First-principles data

* TiTa₃Co₈ (P4̄m2): PBE (remark: doubtful: it includes the strain energy of another functional's geometry) formation enthalpy -0.2 eV/atom
* In6Te3SeS2, sheet: PBE (remark: doubtful) E_vac − E_VBM 5.6 eV
* ordered Cd₀.₅Mg₀.₅S₀.₅Te₀.₅ (R3m): HSE06@PBE theoretical band gap 1.4 eV
* In2Al2SbAs3 (R3m): GFN1-xTB (tight binding) (remark: without LO-TO splitting) highest phonon wavenumber at q = 0 (without LO–TO splitting) 323 cm^-1